Relaxed structures from a DFT study of Ti substituting for Al at the coincidence interface of RuAl(110) with O-terminated α-quartz SiO2(0001)

They can include metastable forms and reference structures, such as a clean host or a free molecule. Learned potentials proposed many of the starting structures, and made any amorphous part.

A periodic cell (Al65O72Ru66Si30Ti), relaxed in r2SCAN with the first 38 atoms held:
234
Lattice="0 8.4365 0 -14.9137 0 0 -0.4803 -0.4658 24.4985" pbc="T T T"
Si -7.204 1.386 21.048
Si -12.244 1.448 21.085
Si -4.684 5.603 21.059
Si -9.737 5.685 21.062
Si -2.287 1.564 21.209
Si -14.626 5.866 21.15
O -5.94 1.934 21.897
O -3.353 5.96 21.913
O -13.342 0.714 22.037
O -10.944 1.733 22.004
O -10.786 4.905 22.041
O -5.75 5.009 22.131
O -13.321 6.007 22.081
O -8.534 6.11 22.073
O -8.107 0.61 22.187
O -1.005 1.626 22.215
O -3.445 1.168 22.319
O -0.766 5.387 22.341
Al -2.356 5.418 23.339
Al -5.171 1.172 23.378
Al -14.395 1.254 23.397
Ru -10.044 3.383 23.498
Ru -6.549 3.363 23.513
Al -11.093 0.989 23.643
Al -8.234 5.227 23.639
Al -11.251 5.661 23.627
Ru -9.485 7.542 23.556
Ru -12.856 7.611 23.581
Ru -3.693 7.573 23.608
Al -8.305 1.555 23.715
Ru -0.801 3.388 23.709
Al -14.129 5.356 23.68
Ru -6.838 7.683 23.672
Al -2.236 1.227 23.808
Ru -3.743 3.349 23.796
Al -5.337 5.646 23.759
Ru -0.823 7.485 23.801
Ru -12.723 3.238 23.884
Ru -6.244 1.721 1.103
Ru -12.248 1.819 1.053
Ru -3.243 5.913 1.109
Ru -9.247 5.961 1.139
Ru -0.345 6.013 1.144
Ru -9.265 1.731 1.182
Ru -0.245 1.705 1.196
Ru -3.339 1.765 1.183
Al -7.771 3.845 1.163
Al -4.847 3.872 1.244
Ru -12.218 5.93 1.179
Ru -6.305 5.969 1.178
Al -10.742 8.053 1.158
Al -4.761 8.059 1.197
Al -1.741 3.824 1.292
Al -13.818 3.899 1.323
Al -10.638 3.879 1.314
Al -13.65 8.065 1.259
Al -7.782 8.072 1.256
Al -1.864 8.109 1.274
Al -13.693 1.733 3.319
Al -10.76 1.746 3.309
Al -7.739 1.725 3.287
Al -4.818 1.749 3.304
Al -1.793 1.733 3.296
Ru -12.232 3.847 3.341
Ru -9.223 3.831 3.346
Ru -3.295 3.841 3.307
Ru -6.298 3.863 3.29
Al -10.726 5.946 3.317
Al -13.727 5.96 3.315
Al -7.792 5.972 3.305
Al -4.758 5.952 3.265
Al -1.802 5.961 3.307
Ru -12.208 8.058 3.31
Ru -9.268 8.072 3.308
Ru -6.264 8.059 3.317
Ru -3.311 8.072 3.306
Ru -0.294 8.065 3.299
Ru -0.305 3.844 3.371
Ru -6.274 1.745 5.425
Ru -3.296 1.745 5.392
Ru -0.292 1.741 5.421
Al -10.776 3.839 5.431
Al -1.826 3.85 5.428
Al -7.72 3.852 5.431
Al -4.793 3.857 5.383
Ru -6.264 5.968 5.393
Ru -3.289 5.968 5.395
Ru -0.313 5.953 5.425
Al -13.756 8.052 5.397
Al -10.705 8.063 5.417
Al -7.791 8.074 5.414
Al -4.769 8.078 5.422
Al -1.785 8.075 5.378
Ru -12.241 1.702 5.458
Ru -9.251 1.759 5.451
Al -13.681 3.849 5.461
Ru -9.25 5.934 5.457
Ru -12.226 5.966 5.462
Al -10.784 1.727 7.527
Al -7.747 1.721 7.534
Al -4.745 1.756 7.53
Al -1.811 1.763 7.463
Ru -3.352 3.874 7.504
Ru -0.31 3.85 7.51
Al -13.766 5.917 7.512
Al -10.732 5.936 7.539
Al -7.727 5.996 7.479
Al -4.762 5.994 7.466
Al -1.813 5.968 7.532
Ru -6.275 8.098 7.5
Ru -3.215 8.083 7.491
Al -13.728 1.768 7.551
Ru -9.212 3.841 7.589
Ru -6.289 3.847 7.585
Ru -12.273 8.025 7.55
Ru -9.325 8.071 7.645
Ru -0.272 8.064 7.577
Ru -12.16 3.834 7.711
Al -1.859 3.965 9.449
Al -4.708 8.206 9.424
Ru -9.309 1.686 9.611
Al -13.946 3.847 9.627
Ru -6.223 5.971 9.594
Ru -9.164 6.054 9.612
Ru -0.387 1.736 9.662
Ru -6.219 1.804 9.714
Ru -7.829 3.913 9.689
Al -4.747 3.855 9.688
Ru -12.345 5.886 9.673
Al -1.798 8.037 9.678
Ru -13.627 8.098 9.658
Ru -11.028 8.091 9.742
Al -7.555 8.116 9.652
Ru -3.15 1.797 9.762
Ru -10.396 3.898 9.845
Ru -3.386 6.035 9.764
Ru -0.318 5.981 9.796
Ru -12.29 1.812 9.864
Ru -9.281 7.926 11.444
Al -7.806 1.89 11.518
Ru -12.221 3.608 11.468
Al -10.811 5.955 11.622
Al -4.886 6.737 11.602
Al -4.666 1.576 11.714
Al -1.522 2.564 11.72
Al -2.004 5.649 11.742
Al -14.103 1.102 11.785
Al -7.596 5.964 11.754
Ti -13.71 6.203 11.767
Al -10.494 1.844 12.003
O -4.652 -0.031 12.653
O -2.284 3.975 12.653
O -7.633 4.585 12.811
O -14.522 8.057 12.785
O -8.91 2.411 12.903
O -13.528 4.528 12.856
O -6.289 6.703 12.883
O -14.972 2.341 12.977
O -11.871 6.597 12.97
O -10.43 0.392 13.087
O -4.557 2.657 13.083
O -1.792 6.613 13.164
Si -3.483 3.605 13.761
Si -8.398 3.662 13.83
Si -0.825 7.67 13.844
Si -5.715 7.911 13.814
Si -14.095 3.417 13.892
Si -11.2 7.702 13.955
O -6.801 0.56 14.304
O -4.184 4.949 14.326
O -1.711 0.499 14.365
O -9.637 4.418 14.559
O -12.967 2.606 14.742
O -12.336 0.042 14.806
O -14.98 4.304 14.913
O -2.726 2.865 14.982
O -7.426 3.033 14.97
O -10.164 6.978 14.978
O -15.015 6.998 15.128
O -4.972 7.308 15.11
Si -2.114 1.503 15.573
Si -7.074 1.579 15.565
Si -4.472 5.857 15.637
Si -12.348 1.412 15.659
Si -9.65 5.611 15.665
Si -14.648 5.602 15.827
O -10.843 1.743 16.161
O -13.082 5.648 16.21
O -8.148 5.817 16.229
O -5.721 1.689 16.427
O -0.779 1.87 16.392
O -3.086 6.047 16.436
O -8.306 1.042 16.466
O -3.197 0.87 16.593
O -5.605 5.219 16.605
O -10.612 5.175 16.888
O -13.255 1.154 16.966
Si -9.705 1.315 17.245
O -0.598 5.438 17.173
Si -7.043 5.4 17.341
Si -4.562 1.144 17.409
Si -12.096 5.42 17.469
Si -14.726 1.372 17.573
Si -2.134 5.541 17.631
O -10.107 -0.049 18.028
O -4.995 -0.25 18.082
O -7.451 4.03 18.101
O -2.6 4.082 18.115
O -0.384 -0.005 18.186
O -9.56 2.518 18.314
O -12.595 4.119 18.285
O -12.099 6.709 18.445
O -6.986 6.569 18.455
O -4.349 2.222 18.599
O -14.659 2.495 18.729
O -2.191 6.597 18.855
Si -8.566 3.479 19.153
Si -6.026 7.63 19.194
Si -11.096 7.766 19.156
Si -3.537 3.442 19.252
Si -13.637 3.56 19.383
Si -1.236 7.78 19.387
O -6.892 0.397 19.812
O -11.96 0.532 19.789
O -4.526 4.561 19.833
O -9.344 4.72 19.821
O -14.522 4.76 19.997
O -2.185 0.443 20.074
O -7.923 2.657 20.371
O -10.302 7.031 20.354
O -5.212 6.976 20.408
O -2.608 2.96 20.494
O -15.125 7.245 20.508
O -12.83 2.866 20.583

A periodic cell (Al65O72Ru66Si30Ti), relaxed in r2SCAN with the first 38 atoms held:
234
Lattice="0 8.4365 0 -14.9137 0 0 -0.4803 -0.4658 24.4985" pbc="T T T"
Si -7.204 1.386 21.048
Si -12.244 1.448 21.085
Si -4.684 5.603 21.059
Si -9.737 5.685 21.062
Si -2.287 1.564 21.209
Si -14.626 5.866 21.15
O -5.94 1.934 21.897
O -3.353 5.96 21.913
O -13.342 0.714 22.037
O -10.944 1.733 22.004
O -10.786 4.905 22.041
O -5.75 5.009 22.131
O -13.321 6.007 22.081
O -8.534 6.11 22.073
O -8.107 0.61 22.187
O -1.005 1.626 22.215
O -3.445 1.168 22.319
O -0.766 5.387 22.341
Al -2.356 5.418 23.339
Al -5.171 1.172 23.378
Al -14.395 1.254 23.397
Ru -10.044 3.383 23.498
Ru -6.549 3.363 23.513
Al -11.093 0.989 23.643
Al -8.234 5.227 23.639
Al -11.251 5.661 23.627
Ru -9.485 7.542 23.556
Ru -12.856 7.611 23.581
Ru -3.693 7.573 23.608
Al -8.305 1.555 23.715
Ru -0.801 3.388 23.709
Al -14.129 5.356 23.68
Ru -6.838 7.683 23.672
Al -2.236 1.227 23.808
Ru -3.743 3.349 23.796
Al -5.337 5.646 23.759
Ru -0.823 7.485 23.801
Ru -12.723 3.238 23.884
Ru -6.24 1.719 1.102
Ru -12.245 1.819 1.053
Ru -3.239 5.913 1.112
Ru -9.243 5.96 1.139
Ru -0.343 6.013 1.145
Ru -9.261 1.73 1.181
Ru -0.244 1.704 1.196
Ru -3.336 1.764 1.185
Al -7.766 3.844 1.164
Al -4.842 3.87 1.247
Ru -12.216 5.929 1.179
Ru -6.301 5.967 1.181
Al -10.739 8.052 1.159
Al -4.758 8.056 1.2
Al -1.739 3.822 1.294
Al -13.816 3.899 1.324
Al -10.636 3.878 1.314
Al -13.648 8.064 1.261
Al -7.778 8.069 1.258
Al -1.861 8.109 1.277
Al -13.692 1.733 3.314
Al -10.754 1.745 3.3
Al -7.726 1.722 3.281
Al -4.81 1.745 3.305
Al -1.786 1.73 3.297
Ru -9.215 3.83 3.344
Ru -3.287 3.838 3.314
Ru -12.228 3.851 3.341
Ru -6.288 3.86 3.294
Al -10.717 5.945 3.317
Al -4.749 5.948 3.274
Al -13.727 5.961 3.319
Al -7.786 5.969 3.309
Al -1.796 5.959 3.313
Ru -12.202 8.056 3.312
Ru -9.261 8.07 3.31
Ru -6.257 8.053 3.321
Ru -3.304 8.069 3.311
Ru -0.289 8.062 3.305
Ru -0.3 3.845 3.375
Ru -12.232 1.71 5.439
Ru -6.262 1.737 5.427
Ru -3.287 1.74 5.395
Ru -0.283 1.741 5.424
Ru -9.232 1.754 5.434
Al -10.764 3.841 5.422
Al -7.71 3.848 5.435
Al -1.811 3.844 5.444
Al -4.782 3.852 5.395
Ru -6.257 5.961 5.399
Ru -3.272 5.961 5.409
Ru -0.308 5.953 5.439
Al -13.75 8.055 5.406
Al -10.697 8.064 5.423
Al -7.781 8.064 5.421
Al -4.759 8.069 5.429
Al -1.777 8.074 5.386
Al -13.678 3.852 5.462
Ru -9.247 5.929 5.464
Ru -12.218 5.975 5.466
Al -10.75 1.736 7.472
Al -7.729 1.713 7.527
Al -4.731 1.745 7.537
Al -13.711 1.764 7.534
Al -1.803 1.759 7.468
Ru -0.284 3.838 7.533
Ru -3.333 3.861 7.516
Al -13.756 5.93 7.517
Al -7.723 5.987 7.492
Al -4.75 5.981 7.466
Ru -6.264 8.082 7.509
Ru -3.2 8.075 7.5
Ru -9.205 3.836 7.582
Ru -6.281 3.836 7.594
Al -10.73 5.954 7.563
Al -1.788 5.959 7.577
Ru -12.264 8.068 7.56
Ru -0.27 8.079 7.589
Ru -12.139 3.855 7.69
Ru -9.311 8.067 7.651
Al -4.694 8.196 9.431
Al -1.837 3.95 9.469
Ru -9.297 1.639 9.586
Ru -6.208 5.945 9.599
Ru -9.163 6.012 9.629
Ru -0.325 1.684 9.706
Ru -12.192 1.76 9.682
Ru -6.21 1.781 9.717
Al -13.894 3.792 9.659
Al -4.73 3.823 9.693
Ru -7.844 3.876 9.691
Ru -12.33 5.822 9.696
Ru -13.61 7.993 9.703
Al -1.785 7.998 9.698
Al -7.55 8.081 9.667
Ru -3.113 1.777 9.787
Ru -10.42 3.832 9.842
Ru -0.285 5.943 9.786
Ru -3.395 6.018 9.763
Ru -11.031 8.024 9.772
Al -7.82 1.882 11.51
Ru -12.245 3.609 11.531
Ru -9.298 7.878 11.456
Al -4.884 6.73 11.613
Ti -13.857 1.213 11.656
Al -4.654 1.563 11.722
Al -1.984 5.645 11.733
Al -10.817 5.888 11.653
Al -7.59 5.929 11.749
Al -1.529 2.55 11.761
Al -10.532 1.827 11.933
Al -13.622 6.332 12
O -2.316 3.988 12.644
O -4.663 -0.043 12.663
O -7.623 4.549 12.805
O -14.462 7.91 12.803
O -8.947 2.4 12.877
O -13.59 4.655 12.87
O -6.304 6.694 12.882
O -15.029 2.414 12.984
O -11.955 6.625 12.965
O -10.471 0.388 13.052
O -4.581 2.656 13.082
O -1.831 6.623 13.154
Si -8.424 3.642 13.811
Si -3.505 3.61 13.754
Si -0.825 7.646 13.835
Si -5.734 7.901 13.817
Si -14.134 3.487 13.864
Si -11.243 7.725 13.947
O -6.825 0.548 14.301
O -1.677 0.515 14.326
O -4.207 4.948 14.329
O -9.656 4.428 14.527
O -12.975 2.663 14.694
O -12.362 0.091 14.79
O -15.007 4.315 14.947
O -2.74 2.86 14.964
O -7.472 3.014 14.966
O -10.211 6.972 14.951
O -4.996 7.302 15.117
O -15.079 7.001 15.167
Si -2.124 1.495 15.543
Si -12.372 1.473 15.631
Si -7.102 1.566 15.563
Si -9.676 5.612 15.644
Si -4.49 5.852 15.641
Si -14.676 5.612 15.855
O -10.862 1.775 16.148
O -13.104 5.678 16.218
O -8.176 5.825 16.216
O -5.749 1.683 16.425
O -0.82 1.872 16.403
O -3.105 6.04 16.442
O -3.225 0.85 16.541
O -8.335 1.03 16.462
O -5.63 5.216 16.602
O -13.278 1.209 16.938
O -10.636 5.172 16.866
Si -9.734 1.321 17.234
O -0.608 5.44 17.21
Si -7.07 5.405 17.331
Si -4.572 1.136 17.386
Si -12.113 5.42 17.465
Si -14.746 1.383 17.567
Si -2.151 5.546 17.643
O -10.144 -0.047 18.006
O -5.003 -0.254 18.071
O -7.478 4.034 18.088
O -2.611 4.086 18.123
O -0.376 -0.007 18.182
O -9.577 2.511 18.316
O -12.614 4.111 18.268
O -7.003 6.574 18.447
O -12.104 6.692 18.462
O -4.342 2.212 18.576
O -14.678 2.494 18.736
O -2.209 6.611 18.858
Si -8.579 3.474 19.15
Si -6.032 7.627 19.186
Si -11.103 7.761 19.156
Si -3.549 3.434 19.25
Si -13.646 3.556 19.379
Si -1.235 7.782 19.382
O -6.89 0.395 19.814
O -11.966 0.525 19.793
O -4.538 4.549 19.839
O -9.353 4.714 19.823
O -14.521 4.757 20.002
O -2.178 0.449 20.071
O -10.292 7.034 20.347
O -7.922 2.654 20.363
O -5.214 6.969 20.396
O -2.62 2.956 20.495
O -15.126 7.242 20.504
O -12.828 2.864 20.574

A periodic cell (Al65O72Ru66Si30Ti), relaxed in r2SCAN with the first 38 atoms held:
234
Lattice="0 8.4365 0 -14.9137 0 0 -0.4803 -0.4658 24.4985" pbc="T T T"
Si -7.204 1.386 21.048
Si -12.244 1.448 21.085
Si -4.684 5.603 21.059
Si -9.737 5.685 21.062
Si -2.287 1.564 21.209
Si -14.626 5.866 21.15
O -5.94 1.934 21.897
O -3.353 5.96 21.913
O -13.342 0.714 22.037
O -10.944 1.733 22.004
O -10.786 4.905 22.041
O -5.75 5.009 22.131
O -13.321 6.007 22.081
O -8.534 6.11 22.073
O -8.107 0.61 22.187
O -1.005 1.626 22.215
O -3.445 1.168 22.319
O -0.766 5.387 22.341
Al -2.356 5.418 23.339
Al -5.171 1.172 23.378
Al -14.395 1.254 23.397
Ru -10.044 3.383 23.498
Ru -6.549 3.363 23.513
Al -11.093 0.989 23.643
Al -8.234 5.227 23.639
Al -11.251 5.661 23.627
Ru -9.485 7.542 23.556
Ru -12.856 7.611 23.581
Ru -3.693 7.573 23.608
Al -8.305 1.555 23.715
Ru -0.801 3.388 23.709
Al -14.129 5.356 23.68
Ru -6.838 7.683 23.672
Al -2.236 1.227 23.808
Ru -3.743 3.349 23.796
Al -5.337 5.646 23.759
Ru -0.823 7.485 23.801
Ru -12.723 3.238 23.884
Ru -6.241 1.719 1.101
Ru -12.246 1.819 1.054
Ru -3.239 5.913 1.109
Ru -9.245 5.961 1.138
Ru -0.341 6.014 1.145
Ru -9.264 1.73 1.181
Ru -0.241 1.704 1.196
Ru -3.336 1.765 1.183
Al -7.77 3.844 1.162
Al -4.843 3.871 1.242
Ru -12.217 5.931 1.18
Ru -6.303 5.969 1.178
Al -10.74 8.053 1.159
Al -4.756 8.058 1.198
Al -1.736 3.824 1.29
Al -13.815 3.9 1.322
Al -10.638 3.879 1.312
Al -13.647 8.064 1.261
Al -7.781 8.071 1.257
Al -1.862 8.109 1.276
Al -13.686 1.734 3.323
Al -10.757 1.748 3.308
Al -7.737 1.726 3.284
Al -4.811 1.748 3.302
Al -1.783 1.734 3.293
Ru -12.231 3.849 3.341
Ru -9.222 3.833 3.34
Ru -3.284 3.841 3.301
Ru -6.291 3.862 3.283
Al -10.722 5.947 3.316
Al -13.724 5.963 3.317
Al -7.791 5.972 3.304
Al -4.747 5.952 3.265
Al -1.796 5.962 3.31
Ru -12.203 8.06 3.315
Ru -9.266 8.074 3.31
Ru -6.259 8.058 3.316
Ru -3.303 8.074 3.31
Ru -0.289 8.066 3.302
Ru -0.298 3.847 3.373
Ru -6.268 1.746 5.42
Ru -3.281 1.746 5.386
Ru -0.282 1.744 5.423
Ru -9.247 1.758 5.449
Al -10.775 3.844 5.424
Al -7.72 3.856 5.412
Al -4.772 3.858 5.362
Al -1.816 3.852 5.429
Ru -6.252 5.971 5.382
Ru -3.274 5.972 5.403
Ru -0.306 5.958 5.434
Al -13.749 8.058 5.404
Al -10.696 8.066 5.429
Al -7.787 8.074 5.415
Al -4.764 8.08 5.425
Al -1.774 8.079 5.386
Ru -12.23 1.704 5.468
Al -13.671 3.851 5.466
Ru -9.251 5.938 5.455
Ru -12.223 5.973 5.464
Al -10.757 1.719 7.546
Al -7.743 1.725 7.52
Al -4.725 1.748 7.506
Al -1.799 1.766 7.467
Ru -6.257 3.848 7.523
Ru -3.34 3.876 7.5
Ru -0.302 3.854 7.51
Al -13.752 5.923 7.525
Al -10.748 5.94 7.543
Al -7.722 5.99 7.457
Al -4.753 5.999 7.47
Ru -6.279 8.093 7.504
Ru -3.207 8.085 7.493
Al -13.725 1.769 7.556
Ru -9.237 3.829 7.557
Al -1.793 5.973 7.563
Ru -12.263 8.05 7.565
Ru -0.263 8.073 7.585
Ru -12.15 3.822 7.714
Ru -9.309 8.061 7.679
Al -4.698 8.201 9.428
Al -1.846 3.968 9.453
Al -13.934 3.849 9.621
Ru -7.783 3.982 9.595
Ru -6.224 5.994 9.59
Ru -9.175 6.069 9.608
Ru -9.222 1.668 9.674
Ru -0.367 1.728 9.668
Ru -6.195 1.827 9.684
Al -4.744 3.869 9.671
Ru -12.311 5.856 9.684
Ru -13.603 8.047 9.689
Al -1.787 8.032 9.68
Al -7.513 8.151 9.725
Ru -12.259 1.808 9.835
Ru -3.144 1.794 9.759
Ru -3.381 6.034 9.764
Ru -0.295 5.976 9.789
Ru -11.011 8.088 9.763
Ru -10.353 3.904 9.871
Ti -7.767 2.474 11.473
Ru -12.243 3.588 11.456
Ru -9.255 7.782 11.484
Al -4.923 6.686 11.598
Al -4.668 1.537 11.698
Al -1.495 2.566 11.718
Al -1.976 5.653 11.732
Al -10.832 5.899 11.661
Al -14.066 1.101 11.783
Al -7.593 5.79 11.761
Al -13.62 6.267 11.931
Al -10.525 1.768 11.956
O -4.768 -0.09 12.625
O -2.284 3.964 12.65
O -7.593 4.256 12.732
O -13.57 4.614 12.834
O -14.483 8.003 12.794
O -6.352 6.571 12.939
O -10.475 0.304 13.015
O -14.94 2.352 12.977
O -9.185 2.421 13.024
O -11.991 6.596 12.982
O -4.553 2.613 13.078
O -1.807 6.62 13.16
Si -3.488 3.586 13.748
Si -0.824 7.662 13.839
Si -5.796 7.841 13.811
Si -14.086 3.474 13.864
Si -8.512 3.597 13.895
Si -11.283 7.712 13.949
O -6.868 0.509 14.303
O -1.692 0.511 14.343
O -4.207 4.92 14.318
O -9.613 4.574 14.534
O -12.929 2.699 14.726
O -12.394 0.125 14.755
O -14.991 4.313 14.91
O -2.732 2.861 14.978
O -7.549 2.971 15.035
O -10.269 7.035 15.024
O -15.034 7.002 15.139
O -5.005 7.284 15.1
Si -12.354 1.478 15.637
Si -7.12 1.514 15.583
Si -2.118 1.497 15.56
Si -4.496 5.834 15.626
Si -9.674 5.701 15.702
Si -14.664 5.605 15.832
O -10.835 1.748 16.143
O -13.096 5.662 16.216
O -8.173 5.905 16.263
O -5.744 1.655 16.402
O -0.798 1.869 16.398
O -3.116 6.03 16.433
O -8.32 0.962 16.511
O -3.211 0.854 16.565
O -5.643 5.204 16.586
O -13.258 1.212 16.946
O -10.625 5.188 16.901
O -0.615 5.435 17.174
Si -9.729 1.29 17.252
Si -7.064 5.413 17.348
Si -4.572 1.135 17.388
Si -12.118 5.415 17.477
Si -14.73 1.38 17.569
Si -2.152 5.544 17.629
O -10.161 -0.074 18.014
O -4.998 -0.253 18.078
O -7.498 4.033 18.073
O -2.606 4.086 18.123
O -0.364 -0.01 18.178
O -9.576 2.49 18.323
O -12.613 4.1 18.269
O -6.971 6.553 18.486
O -12.134 6.686 18.476
O -4.361 2.228 18.565
O -14.675 2.49 18.74
O -2.2 6.615 18.838
Si -8.585 3.47 19.149
Si -3.553 3.439 19.246
Si -6.016 7.631 19.203
Si -11.124 7.75 19.166
Si -13.646 3.553 19.384
Si -1.231 7.784 19.376
O -6.888 0.396 19.814
O -11.976 0.526 19.791
O -4.54 4.56 19.829
O -9.357 4.712 19.821
O -14.522 4.758 19.998
O -2.173 0.453 20.065
O -7.916 2.656 20.359
O -10.305 7.03 20.352
O -5.195 6.986 20.415
O -2.631 2.953 20.491
O -15.127 7.24 20.5
O -12.827 2.866 20.578

A periodic cell (Al65O72Ru66Si30Ti), relaxed in r2SCAN with the first 38 atoms held:
234
Lattice="0 8.4365 0 -14.9137 0 0 -0.4803 -0.4658 24.4985" pbc="T T T"
Si -7.204 1.386 21.048
Si -12.244 1.448 21.085
Si -4.684 5.603 21.059
Si -9.737 5.685 21.062
Si -2.287 1.564 21.209
Si -14.626 5.866 21.15
O -5.94 1.934 21.897
O -3.353 5.96 21.913
O -13.342 0.714 22.037
O -10.944 1.733 22.004
O -10.786 4.905 22.041
O -5.75 5.009 22.131
O -13.321 6.007 22.081
O -8.534 6.11 22.073
O -8.107 0.61 22.187
O -1.005 1.626 22.215
O -3.445 1.168 22.319
O -0.766 5.387 22.341
Al -2.356 5.418 23.339
Al -5.171 1.172 23.378
Al -14.395 1.254 23.397
Ru -10.044 3.383 23.498
Ru -6.549 3.363 23.513
Al -11.093 0.989 23.643
Al -8.234 5.227 23.639
Al -11.251 5.661 23.627
Ru -9.485 7.542 23.556
Ru -12.856 7.611 23.581
Ru -3.693 7.573 23.608
Al -8.305 1.555 23.715
Ru -0.801 3.388 23.709
Al -14.129 5.356 23.68
Ru -6.838 7.683 23.672
Al -2.236 1.227 23.808
Ru -3.743 3.349 23.796
Al -5.337 5.646 23.759
Ru -0.823 7.485 23.801
Ru -12.723 3.238 23.884
Ru -6.244 1.72 1.103
Ru -12.247 1.819 1.053
Ru -3.243 5.914 1.112
Ru -9.246 5.962 1.139
Ru -0.345 6.014 1.144
Ru -9.265 1.73 1.182
Ru -0.247 1.705 1.195
Ru -3.34 1.765 1.183
Al -7.77 3.845 1.163
Al -4.845 3.871 1.245
Ru -12.219 5.93 1.179
Ru -6.304 5.968 1.18
Al -10.742 8.053 1.159
Al -4.762 8.058 1.199
Al -1.743 3.824 1.292
Al -13.819 3.899 1.322
Al -10.638 3.879 1.312
Al -13.65 8.065 1.259
Al -7.781 8.071 1.257
Al -1.865 8.109 1.276
Al -13.693 1.735 3.314
Al -10.761 1.745 3.306
Al -7.736 1.723 3.284
Al -4.818 1.748 3.304
Al -1.796 1.733 3.292
Ru -9.223 3.829 3.341
Ru -3.295 3.841 3.31
Ru -12.233 3.851 3.338
Ru -6.295 3.862 3.29
Al -10.722 5.946 3.318
Al -13.731 5.962 3.317
Al -7.795 5.97 3.31
Al -4.757 5.95 3.272
Al -1.803 5.962 3.311
Ru -12.209 8.057 3.31
Ru -9.267 8.071 3.31
Ru -6.265 8.055 3.321
Ru -3.312 8.071 3.31
Ru -0.295 8.065 3.3
Ru -0.308 3.847 3.371
Ru -6.272 1.74 5.426
Ru -3.298 1.744 5.393
Ru -0.296 1.741 5.412
Ru -9.245 1.756 5.444
Al -10.774 3.84 5.42
Al -7.717 3.85 5.425
Al -4.794 3.856 5.389
Al -1.826 3.85 5.433
Ru -6.267 5.966 5.399
Ru -3.284 5.967 5.406
Ru -0.315 5.958 5.435
Al -13.756 8.057 5.403
Al -10.704 8.065 5.42
Al -7.793 8.067 5.422
Al -4.772 8.074 5.429
Al -1.786 8.076 5.381
Ru -12.241 1.708 5.451
Al -13.687 3.853 5.452
Ru -9.255 5.928 5.467
Ru -12.228 5.975 5.463
Al -10.77 1.724 7.503
Al -7.743 1.706 7.525
Al -13.746 1.763 7.528
Al -4.746 1.75 7.532
Al -1.809 1.765 7.457
Ru -3.353 3.868 7.51
Ru -0.308 3.85 7.508
Al -13.762 5.922 7.522
Al -7.731 5.991 7.493
Al -4.763 5.988 7.467
Ru -6.28 8.089 7.514
Ru -3.214 8.08 7.495
Ru -9.214 3.826 7.584
Ru -6.299 3.842 7.59
Al -10.747 5.943 7.556
Al -1.802 5.965 7.565
Ru -12.275 8.049 7.568
Ru -0.282 8.073 7.58
Ru -12.151 3.837 7.679
Ru -9.333 8.06 7.66
Al -4.708 8.206 9.428
Al -1.85 3.968 9.454
Ru -9.311 1.673 9.604
Al -13.909 3.816 9.605
Ru -9.168 6.041 9.632
Ru -6.217 5.964 9.598
Ru -0.385 1.725 9.67
Ru -12.261 1.761 9.694
Ru -6.225 1.797 9.716
Al -4.747 3.842 9.69
Ru -7.855 3.89 9.69
Ru -12.331 5.843 9.69
Ru -13.633 8.039 9.69
Al -1.786 8.013 9.683
Al -7.579 8.105 9.679
Ru -3.131 1.79 9.759
Ru -10.44 3.911 9.786
Ru -3.395 6.03 9.763
Ru -0.293 5.957 9.785
Ru -11.031 8.037 9.768
Al -7.808 1.835 11.524
Ru -12.257 3.55 11.498
Ru -9.329 7.898 11.493
Al -4.874 6.741 11.607
Al -4.661 1.58 11.706
Al -1.477 2.583 11.736
Al -1.962 5.664 11.724
Al -10.831 5.885 11.657
Al -7.588 5.96 11.749
Al -13.994 1.155 11.782
Ti -10.586 1.89 11.857
Al -13.609 6.28 11.953
O -2.264 3.993 12.65
O -4.639 -0.019 12.658
O -7.619 4.607 12.834
O -14.45 8.03 12.788
O -8.879 2.413 12.888
O -13.557 4.621 12.873
O -6.287 6.723 12.871
O -14.957 2.367 12.981
O -11.99 6.612 12.967
O -10.491 0.356 13.083
O -4.545 2.679 13.059
O -1.782 6.653 13.133
Si -3.472 3.621 13.747
Si -8.384 3.659 13.825
Si -0.797 7.684 13.827
Si -5.711 7.923 13.811
Si -14.091 3.469 13.882
Si -11.273 7.691 13.969
O -1.668 0.524 14.348
O -6.8 0.569 14.298
O -4.176 4.962 14.316
O -9.641 4.395 14.552
O -12.949 2.653 14.729
O -12.374 0.063 14.83
O -14.993 4.303 14.934
O -2.728 2.87 14.969
O -7.425 3.036 14.979
O -10.243 6.931 14.967
O -15.019 6.997 15.12
O -4.977 7.313 15.108
Si -2.111 1.51 15.559
Si -7.078 1.579 15.567
Si -4.48 5.86 15.63
Si -12.358 1.451 15.658
Si -9.677 5.585 15.659
Si -14.657 5.609 15.834
O -10.846 1.753 16.157
O -13.09 5.658 16.214
O -8.178 5.825 16.223
O -5.729 1.683 16.434
O -0.799 1.886 16.409
O -3.102 6.046 16.443
O -8.314 1.038 16.458
O -3.204 0.862 16.56
O -5.627 5.222 16.582
O -10.627 5.143 16.888
O -13.264 1.207 16.968
Si -9.712 1.316 17.24
O -0.605 5.459 17.182
Si -7.061 5.408 17.326
Si -4.556 1.14 17.4
Si -12.106 5.411 17.471
Si -14.738 1.385 17.58
Si -2.142 5.55 17.636
O -10.118 -0.049 18.019
O -4.984 -0.25 18.083
O -7.463 4.04 18.093
O -2.595 4.088 18.122
O -0.379 -0.006 18.181
O -9.56 2.513 18.315
O -12.617 4.111 18.28
O -6.988 6.58 18.438
O -12.095 6.697 18.451
O -4.333 2.22 18.586
O -14.681 2.491 18.753
O -2.2 6.607 18.858
Si -8.567 3.479 19.151
Si -6.025 7.631 19.188
Si -11.097 7.763 19.155
Si -3.535 3.442 19.252
Si -13.648 3.555 19.389
Si -1.234 7.783 19.384
O -6.889 0.398 19.811
O -11.962 0.528 19.79
O -4.528 4.557 19.835
O -9.347 4.718 19.822
O -14.527 4.759 20
O -2.18 0.448 20.071
O -7.918 2.658 20.367
O -10.297 7.033 20.352
O -5.218 6.971 20.402
O -2.611 2.96 20.497
O -15.123 7.245 20.505
O -12.829 2.867 20.584
